Simulation summary

Within PET-OMat-S+D3(BJ) (machine-learned potential), SiSSe in P3m1 is found to have an atomic volume of 19.8 Å³ per atom.